DFT results

| crystal | system | theory | remark | XPS chemical shift ΔEb of the O 1s level relative to its mean in the defect-free film [eV] |
|---|---|---|---|---|
| amorphous InGaZnO4 (cooled at 270 K/ps) | O atom (neighbours Zn at 1.85 Å (which has 3 O), In at 2.03 Å (4 O), In at 2.22 Å (6 O); 3.19 Å from the defect) at an O vacancy (charge +2; the missing O was bonded to 2 In and 1 Zn; nearest metals Zn at 2.0 Å, In at 2.0 Å, In at 2.6 Å, Ga at 3.1 Å and Ga at 3.2 Å) | r²SCAN ΔSCF | not checked against measurements; a learned potential made the glass; without the cell's charged background, about 0.2 eV higher per unit of positive charge | 0.08 |